D019 Ti3In (P63/mmc), Zn substituting for In, 1 in 6; PBEsol+DMFT; largest lasting moment of a d shell in the paramagnet: 0.272 μB; largest instantaneous moment of a d shell: 1.701 μB
Co2Ge (No. 62); r2SCAN+rVV10 (remark: doubtful: it includes the strain energy of another functional's geometry); formation energy: -0.03 eV per atom
CuMnZr2 (No. 123); BEEF-vdW; density of states within about 0.4 eV of the Fermi level: 0.895 states/eV per atom
Co3FeSi4 (No. 146), neutral Co-on-Si antisite (next to 5 Co, 2 Fe and 6 Si), 32 atoms per supercell, pure elements as reference; r²SCAN; formation energy: 1.19 eV
Ga4Ru4Ca3 (No. 217), neutral Ca-on-Ru antisite, 33 atoms per supercell, pure elements as reference; SevenNet-l3i5 (machine-learned potential); formation energy: 0.38 eV
V3Zn3Al (P63/m), (0001) surface, 8.7 Å film; GGA-PBEsol; density of states within about 0.2 eV of the Fermi level: 0.744 states/eV per atom
Al5Y4La (No. 123), neutral Y monovacancy (site 1 of 2), supercell of 40 atoms; HSE; density of states within about 0.4 eV of the Fermi level: 0.427 states/eV per atom
InTe-II, neutral In-on-Te antisite, in the indium-rich limit, using a cell of 32 atoms; MACE-MPA-0 (machine-learned potential); formation energy: 0.03 eV
MoNb, (110)-oriented film, thickness ≈ 9 Å, Ti substituted for the outermost Nb; r²SCAN (remark: doubtful); density of states within about 0.2 eV of the Fermi level: 1.140 states/eV per atom
K3InF4 (R3m); r²SCAN; hole mass (harmonic mean over directions): 1.056 m_e; elastic constant C11: 39.87 GPa; elastic constant C12: 28.77 GPa; elastic constant C13: 19.72 GPa; elastic constant C33: 45.42 GPa; elastic constant C44: 7.49 GPa
Al2Cu4AgNi (11-20) (No. 160), d_slab = 10.3 Å; r2SCAN+rVV10 (remark: doubtful); density of states within about 0.2 eV of the Fermi level: 0.386 states/eV per atom
wurtzite ZnS, Zn-site Re, 1 out of 24; r2SCAN+D3(BJ) (remark: doubtful: the run may have ended in a false, metastable or unconverged electronic or spin state); substitution energy: 5.04 eV
Ni2CoWMoSi4 (No. 8); HSE; computed band gap: 0.00 eV
La5Ag4Al (P4/mmm); GGA-PBEsol (remark: without LO-TO splitting); highest zone-center phonon frequency: 209 cm⁻¹
AgYBaS2Se (No. 63); vdW-DF2; computed widest gap near the Fermi level: 1.564 eV; computed gap between filled and empty levels: 1.564 eV
NiPd2SiGe3 (No. 8); HSE12s; density of states within about 0.4 eV of the Fermi level: 0.307 states/eV per atom
Zr3Rh2PdAl3 (P-62m), (10-10) surface, 6.2 Å film; GGA-PBEsol; surface energy: 2.23 J/m²
Co3Ni2O8 (C2/m); GGA-PBEsol; longitudinal speed of sound in a polycrystal: 6.911 km/s; transverse speed of sound in a polycrystal: 3.761 km/s; elastic Debye temperature: 598.9 K
Cu2FeSnS4 (I-42m), (100) surface, 10.8 Å film; DFT-LDA (remark: not the ground state); work function: 5.29 eV
wurtzite-stannite CdCu2SiS4, Cu-site Hf, 1 out of 8; SOGGA11 (remark: doubtful: it includes the strain energy of another functional's geometry); substitution energy: 1.03 eV
Na2CrF4 (P21/c), (010) surface, 18.7 Å film; r2SCAN+rVV10; largest spin moment on one atom: 3.259 μB
Ga2WHf2 (100) (No. 127), d_slab = 10.3 Å; DFT-LDA; density of states within about 0.2 eV of the Fermi level: 0.907 states/eV per atom
W3La2O12 (No. 15), W-site Cu (4-fold site), 1 out of 6; r²SCAN; substitution energy: 12.25 eV
MnAt2 (C2/m), neutral Mn interstitial, 36-atom cell, Mn-rich; r2SCAN+rVV10; formation energy: 2.39 eV